Crystal, Space group, Case, Theory, Remark, Specific surface energy [J/m^2]
tetragonal Bi2O2Se(101), I4/mmm, 11.2 Å film, PBE+D3(BJ), doubtful: it includes the strain energy of another functional's geometry, 0.7
anticotunnite Na2S(010), -, 10.8 Å film, PET-OMAD-S (machine-learned potential), -, 0.5